First-principles data

## La2Cr2O3Te2 (space group I4/mmm)
HSE06 hybrid DFT results
remark: not the ground state
largest atomic spin magnetic moment: 3.324 μB

## MnPtF6 (space group R-3)
HSE06 hybrid DFT results
largest atomic spin magnetic moment: 4.438 μB

## TiMnTe4 (space group P-3m1), at 2 GPa
HISS results
largest atomic spin magnetic moment: 4.063 μB

## MoKCs₂BrF₅ (space group I4mm, no. 107)
DFT (PBEsol) results
remark: doubtful: two programs disagree under PBEsol
largest atomic spin magnetic moment: 1.875 μB

## gadolinium niobate (GdNbO₄) (space group P2/c, no. 13)
DFT (PBEsol) results
largest atomic spin magnetic moment: 6.872 μB

## RbCrS2 (space group R3m)
DFT (PBEsol) results
largest atomic spin magnetic moment: 2.846 μB

## PdMnSr₄O₆ (space group C2/m, no. 12)
HSE06 hybrid DFT results
largest atomic spin magnetic moment: 3.404 μB

## FrMnCl3 (space group P63/mmc)
MGGAC results
remark: not the ground state
largest atomic spin magnetic moment: 4.577 μB

## FeSbO4 (space group Cmmm)
LDA+U results
largest atomic spin magnetic moment: 4.297 μB

## Co₂GeS₄ (space group I-42m, no. 121)
vdW-DF-cx results
largest atomic spin magnetic moment: 1.094 μB

## Zr₂FeLiO₆ (space group R3, no. 146)
OFR2 results
largest atomic spin magnetic moment: 3.998 μB

## CrNa₃H₆ (space group R-3, no. 148)
PBEsol+SOC results
largest atomic spin magnetic moment: 2.835 μB
largest absolute orbital contribution to an atom's magnetic moment: 0.015 μB

## VF₂Cl₂ (space group P2/c, no. 13), 4.5 GPa
r2SCAN meta-GGA results
largest atomic spin magnetic moment: 0.905 μB

## Ba2V3O9 (space group P21), +1.5% uniaxial strain along [001]
HSEsol results
largest atomic spin magnetic moment: 0.772 μB

## CuGdO₂ (space group P6₃/mmc, no. 194), 3 GPa
DD-r2SCANH results
largest atomic spin magnetic moment: 6.941 μB

## Cd2MnI5Cl (space group Cm), +1.5% uniaxial strain along [100]
DFT-LDA results
largest atomic spin magnetic moment: 4.505 μB
E_strained − E_unstrained: 0.971 meV/atom
uniaxial stress (+ tensile, − compressive): 0.704 GPa